First-principles data

r2SCAN + spin-orbit coupling gives MnNi2 (#12) a μ_orb of Mn (spins ∥ [1 0 −0.16]) of 0.014 μ_B and an orbital magnetic moment of manganese with spins along the b axis of 0.014 μ_B.

r2SCAN + spin-orbit coupling predicts that Ni4Rh (#87) has a Rh orbital moment for magnetization along the c axis of 0.058 μ_B and a Rh orbital moment for magnetization along the a axis of 0.052 μ_B.

r2SCAN + spin-orbit coupling predicts that NiPd3Zn (C2/c) has an orbital magnetic moment of nickel with spins along [2 0 −3] of 0.074 μ_B.

r2SCAN + spin-orbit coupling predicts that FePdPtV (#119) has a V orbital moment for magnetization along the c axis of 0.001 μ_B, a Fe orbital moment for magnetization along the c axis of 0.067 μ_B, a Pd orbital moment for magnetization along the c axis of 0.010 μ_B, a Pt orbital moment for magnetization along the c axis of 0.088 μ_B and a Fe orbital moment for magnetization along the a axis of 0.065 μ_B.

r2SCAN + spin-orbit coupling gives GaGeMn2Ru4 (#166) a Mn orbital moment for magnetization along the c axis of 0.033 μ_B.

r2SCAN + spin-orbit coupling predicts that FeRuV2 (#123) has a Fe orbital moment for magnetization along the c axis of 0.035 μ_B and a Fe orbital moment for magnetization along the a axis of 0.036 μ_B.

r2SCAN + spin-orbit coupling gives CuMnSb2 (#164) a Mn orbital moment for magnetization along the c axis of 0.036 μ_B, a Sb orbital moment for magnetization along the c axis of 0.008 μ_B, a Mn orbital moment for magnetization along the a axis of 0.037 μ_B and a Sb orbital moment for magnetization along the a axis of 0.005 μ_B.

r2SCAN + spin-orbit coupling gives CoNiPd4 (#12) a μ_orb of Co (spins ∥ [1 0 0.83]) of 0.098 μ_B, a μ_orb of Ni (spins ∥ [1 0 0.83]) of 0.070 μ_B, a μ_orb of Co (spins ∥ [0.02 0 1]) of 0.077 μ_B and a μ_orb of Ni (spins ∥ [0.02 0 1]) of 0.060 μ_B.

r2SCAN + spin-orbit coupling gives Co5Ni6Pd (#65) a Pd orbital moment for magnetization along the c axis of 0.025 μ_B and a Pd orbital moment for magnetization along the a axis of 0.029 μ_B.

r2SCAN + spin-orbit coupling gives CoCuIrSi (#216) an orbital magnetic moment of cobalt with spins along [1 −1 1] of 0.024 μ_B, an orbital magnetic moment of iridium with spins along [1 −1 1] of -0.024 μ_B, an orbital magnetic moment of silicon with spins along [1 −1 1] of -0.006 μ_B, an orbital magnetic moment of cobalt with spins along [110] of 0.018 μ_B and an orbital magnetic moment of iridium with spins along [110] of 0.019 μ_B.

r2SCAN + spin-orbit coupling gives Fe2Ni3Pt3 (#47) a Fe orbital moment for magnetization along the c axis of 0.079 μ_B and an orbital magnetic moment of iron with spins along the b axis of 0.074 μ_B.

r2SCAN + spin-orbit coupling predicts that VSb2 (I4/mcm) has a V orbital moment for magnetization along the a axis of -0.002 μ_B.